Simulation summary

At the ωB97X-D3(BJ) level, the gas-phase TiH2Cl2···BH3 adduct formed prior to ligand exchange to TiH3Cl and BH2Cl (S = 0) shows a H-B Mayer bond order (extra bond between the reactants) of 0.70 and a Hirshfeld charge of the first reactant fragment of 0.09 e.